DFT results

1. β-tin(1 0 0) slab, d_slab = 14.6 Å: GGA-PBEsol mean nearest-neighbour distance 3.014 Å, slab thickness d between the centres of the outermost atoms 11.84 Å, shortest interatomic contact 3.013 Å
2. NiIrGe2(1 0 0) slab in Pmn2_1, d_slab = 3.6 Å: GGA-PBE mean nearest-neighbour distance 2.417 Å, slab thickness d between the centres of the outermost atoms 2.592 Å, shortest interatomic contact 2.417 Å
3. Pb3SSeTe in P3m1, (11-20) surface, 6.6 Å film: GGA-PBE mean nearest-neighbour distance 2.794 Å, slab thickness d between the centres of the outermost atoms 4.721 Å, shortest interatomic contact 2.541 Å
4. TiMoN2 in P-3m1, (10-10) surface, 7.4 Å film: GGA-PBE mean nearest-neighbour distance 2.083 Å, slab thickness d between the centres of the outermost atoms 6.192 Å, shortest interatomic contact 1.993 Å
5. InCs6As3(0 1 0) slab in P2_1/m, d_slab = 12.9 Å: GGA-PBE mean nearest-neighbour distance 3.230 Å, slab thickness d between the centres of the outermost atoms 14.27 Å, shortest interatomic contact 2.656 Å
6. Hf2SSe3 in Pm, nanosheet, N = 2 layers: r2SCAN+D3(BJ) mean nearest-neighbour distance 2.599 Å, vertical distance between the top and bottom atoms 9.321 Å, mean interlayer spacing ⟨d⟩ 6.169 Å
7. SO6I2 in C2/c, nanosheet, 1 layer thick: PBE+D3(BJ) mean nearest-neighbour distance 1.723 Å, vertical distance between the top and bottom atoms 1.811 Å, lattice parameter a 4.676 Å, b-axis lattice constant 15.32 Å
8. TeS3(1 1 1) slab in Im-3m, d_slab = 4.8 Å: GGA-PBE mean nearest-neighbour distance 2.572 Å, slab thickness d between the centres of the outermost atoms 3.400 Å, shortest interatomic contact 2.494 Å